otherwise clean Si(001)-2×1, with one C atom in the nearest like top site that isn't bonded to the site, reaction PH2* → PH* + H* (decomposition of an adsorbed fragment; the group's H moves to a surface Si atom that is two bonds from its site) at the two atoms of one dimer (Si-PH2 and Si-H), 2.36 nm² cell | transition-state theory on rev-vdW-DF2//r²SCAN+rVV10 (remark: r2SCAN+rVV10 missed its lab check on barriers; a bare dimer is flat rather than buckled in some state) | log10 of the rate constant of crossing the barrier in s⁻¹ (400 °C): 5.5 | log10 of the rate constant of crossing the barrier in s⁻¹ (600 °C): 7.1 | log10 of the rate constant of crossing the barrier in s⁻¹ (800 °C): 8.2 | log10 of the rate constant of crossing the barrier in s⁻¹ (1000 °C): 8.9